DFT results

Compound & Case & Theory & Remark & Co 2p3/2 binding energy shift relative to the substrate peak [eV] & Initial-state contribution to the Co 2p3/2 core-level shift relative to the substrate peak [eV] & ΔBE_final(Co 2p3/2) vs. substrate peak [eV] \\
\hline
clean Co(0001) surface & surface Co atom (bonded to 9 Co, and to 2 C of the adsorbate; 0.1 Å above the adsorbate-free surface's top heavy atom; one of 2 alike) beside intact adsorbed Pt(MeCp)Me3, adsorbate coverage of 1.19 per nm² & r2SCAN ΔSCF on r2SCAN+rVV10 geometries & its lab check passed, but had no case like this; at best metastable, as a reacted form is lower; about the mean of a spin-split line & -0.15 & -0.22 & 0.07 \\